Calculated properties

cubic In5Sr [F-43m, No. 216], In_i[0] center, supercell of 24 atoms, under indium-rich conditions
functional: DFT (r2SCAN)
remark: doubtful
formation energy E_f: 0.00 eV

rhombohedral Ru7Mo3Ti3 [R3m, No. 160], W_Mo center (next to 4 Mo and 12 Ru), sublattice concentration 1/12
functional: DFT (r2SCAN)
lattice parameter a: 5.073 Å
cell parameter along the c axis: 26.36 Å
doped-site bond distance d_avg, averaged over the 16 nearest neighbours: 2.931 Å
per-atom volume change ΔV/V0: 0.237 %

tetragonal In4Pd5Zr [P4/mmm, No. 123], (101)-oriented surface, 9.8 Å slab
functional: PET-MAD-S 1.6 (machine-learned potential)
specific surface energy: 1.36 J m-2

trigonal RhCsSe2 [P-3m1, No. 164], (11-20)-oriented surface, 9.7 Å slab
functional: HISS
calculated bandgap energy: 1.31 eV

orthorhombic Ni5Pt7Co3Mn [Imm2, No. 44], Al_Pt center (site 4 of 7), 7.14% Al-doped
functional: DFT (PBEsol)
lattice parameter a: 3.761 Å
cell length b: 3.777 Å
cell parameter along the c axis: 28.46 Å
doped-site bond distance d_avg, averaged over the 12 nearest neighbours: 2.565 Å
per-atom volume change ΔV/V0: -0.809 %

trigonal Zn5Mg3S8 [P3m1, No. 156], V_Zn[0] center (site 3 of 5), pure-element reservoirs, 48-atom supercell
functional: PET-OMat-S (machine-learned potential)
formation energy E_f: 3.89 eV

tetragonal ZnMg6O7 [I4/mmm, No. 139]
functional: hybrid DFT (HSE06)
remark: doubtful: it includes the strain energy of another functional's geometry
formation energy from the elements: -2.65 eV atom⁻¹

černýite (copper cadmium tin sulfide), Zn_Cu center, sublattice concentration 1/8
functional: hybrid DFT (HSE06)
remark: doubtful
calculated largest spacing between adjacent energy levels near the Fermi level: 0.928 eV
expt.: undoped Cu2CdSnS4 (tetragonal, I-42m): band gap = 1.38 eV

tetragonal Al2CuSe4 [P-42m, No. 111], P_Se center, sublattice concentration 1/16
functional: DFT (LDA)
remark: doubtful: a reported test of magnetic order or of stability may not show what is said of it
substitutional energy: 1.31 eV

tetragonal Ni2WTi3 [P4/mmm, No. 123], (101)-oriented surface, 11.7 Å slab
functional: DFT (r2SCAN)
workfunction: 4.11 eV

monoclinic Al3Sc2Ge2 [C2/m, No. 12], (100)-oriented surface, 14.4 Å slab
functional: hybrid DFT (HSE06)
workfunction: 4.00 eV

tetragonal WTa5 [P4/mmm, No. 123], (110)-oriented surface, 4.6 Å slab
functional: EAM (force field)
specific surface energy: 2.02 J m-2

spinel zinc gallate, Ti_Zn center, 12.5% Ti-doped
functional: DFT (r2SCAN)
lattice parameter a: 8.358 Å
doped-site bond distance d_avg, averaged over the 4 nearest neighbours: 2.001 Å
per-atom volume change ΔV/V0: 1.072 %

Co2Se3 (cobalt(III) selenide), (0001) thin film, about 10 Å thick, with chromium in place of the outermost cobalt
functional: hybrid DFT (HSE06)
degree of spin polarisation around EF: 46.45 %

cubic Cu6YO8Cl [Fm-3m, No. 225], Ni_Cu center, sublattice concentration 1/12
functional: DFT (PBEsol)
substitutional energy: -0.45 eV

Sc2TiZn3 [P4/mmm]
functional: vdW-DF-cx
density of electronic states g(E) within roughly 0.2 eV on either side of the Fermi level: 0.982 states/eV per atom

WCrCo2 [P4/mmm], Hf substituting for W, 1 in 8
functional: DFT (r2SCAN)
lattice parameter a: 3.620 Å
cell parameter along the c axis: 3.613 Å
doped-site bond distance d_avg, averaged over the 12 nearest neighbours: 2.614 Å
per-atom volume change ΔV/V0: 1.181 %

rhombohedral Cu6Pt [R-3m, No. 166], V_Cu[0] center (site 1 of 3), supercell of 28 atoms, under copper-rich conditions
functional: r2SCAN+SOC
remark: doubtful: it includes the strain energy of another functional's geometry
formation energy E_f: 1.02 eV

triclinic Ga3InZn [P1, No. 1]
functional: hybrid DFT (HSE06)
density of electronic states g(E) within roughly 0.4 eV on either side of the Fermi level: 0.312 states/eV per atom

FrCuF3 [I4/mcm]
functional: vdW-DF2
remark: without LO-TO splitting
ω_max(Γ): 502 cm-1

MgRuNiAl [F-43m], (110) surface, 16.8 Å film
functional: DFT (PBEsol)
workfunction: 4.40 eV

tetragonal MnNaRb2F6 [I4/mmm, No. 139]
functional: hybrid DFT (HSE06)
calculated bandgap energy: 3.61 eV

tetragonal Pd2Ti [I4/mmm, No. 139], Na_Ti center, sublattice concentration 1/9
functional: r2SCAN+SOC
density of electronic states g(E) within roughly 0.4 eV on either side of the Fermi level: 0.625 states/eV per atom

monoclinic NiV2O6 (nickel metavanadate) [C2/c, No. 15], (001)-oriented surface, 10.6 Å slab
functional: DFT (PBEsol)
VBM depth below vacuum: 7.22 eV

orthorhombic CuTaGe [Pnma, No. 62]
functional: DFT (PBEsol)
elastic Debye temperature θD: 356.9 K

trigonal ZrHfC [P3m1, No. 156]
functional: v2-sregTM
calculated bandgap energy: 0.00 eV

monoclinic SnAg2Pd3 [P2/m, No. 10], In_Pd center (next to 6 Ag, 4 Pd and 2 Sn), sublattice concentration 1/12
functional: DFT (r2SCAN)
lattice parameter a: 4.798 Å
cell length b: 5.933 Å
cell parameter along the c axis: 7.142 Å
doped-site bond distance d_avg, averaged over the 12 nearest neighbours: 2.912 Å
per-atom volume change ΔV/V0: 1.758 %

InTaO3 [C2/m]
functional: DFT (LDA)
electron band mass: 0.61 mₑ

tetragonal AuPt3Sr2Si4 [P-4m2, No. 115], Pt_Au[0] center, pure-element reservoirs, 40-atom supercell
functional: DFT (PBEsol)
formation energy E_f: -1.01 eV

CV2 [P-3m1], F substituting for C, 1 in 9
functional: hybrid DFT (HSE06)
substitutional energy: 0.71 eV

monoclinic Y6SbTe3S2 [C2/m, No. 12], Y_i[0] center, 36-atom supercell
functional: DFT (PBEsol)
density of electronic states g(E) within roughly 0.4 eV on either side of the Fermi level: 0.452 states/eV per atom

OII-hafnia, (010)-oriented surface, 4.9 Å slab
functional: HISS+SOC
calculated bandgap energy: 7.04 eV
expt.: bulk HfO2 (phase not stated): band gap = 5.55 eV